Computed values

BEEF-vdW predicts that TiMnAu6 (space group P4/mmm, No. 123) has a ΔH_f of -0.07 eV/atom.